DFT results

When Hf on Si's site next to Mg on Si's site in α-quartz SiO2 [P3221] (charge -1, spin 1/2, about C1 symmetry, nucleus: Mg with 4 O at 1.83 to 2.03 Å, part of the defect, 2.03 Å from the atom with the most spin) is calculated with HSE06 (remark: HSE06, which gave the structure, may spread the hole too far; the isotropic part lacks core polarization), the principal value of A(²⁵Mg) with the lowest magnitude is 3.01 MHz, the ²⁵Mg principal hyperfine coupling constant of intermediate magnitude is 3.73 MHz and the largest-magnitude principal value of the ²⁵Mg hyperfine tensor is 3.89 MHz.
When a nearest-neighbor Mg(Al)–Be(Al) pair in wurtzite aluminum nitride [P6_3mc, hexagonal] (charge -1, spin 1/2, about Cs symmetry, nucleus: Mg with 4 N at 1.98 to 2.20 Å, part of the defect, 2.2 Å from the atom with the most spin) is calculated with HSE06 (remark: the isotropic part lacks core polarization), the principal value of A(²⁵Mg) with the lowest magnitude is -0.55 MHz, the ²⁵Mg principal hyperfine coupling constant of intermediate magnitude is 6.07 MHz and the largest-magnitude principal value of the ²⁵Mg hyperfine tensor is 6.08 MHz.
We ran HSE06 on a nearest-neighbor Ti(Mg)–B(Mg) pair in B1 magnesium oxide (charge +2, spin 1/2, about C1 symmetry, nucleus: Mg with 6 O at 2.07 to 2.24 Å, 2.94 Å from the atom with the most spin) (remark: the isotropic part lacks core polarization) and found that its principal value of A(²⁵Mg) with the lowest magnitude is -0.39 MHz, its ²⁵Mg principal hyperfine coupling constant of intermediate magnitude is -0.40 MHz and its largest-magnitude principal value of the ²⁵Mg hyperfine tensor is -0.91 MHz.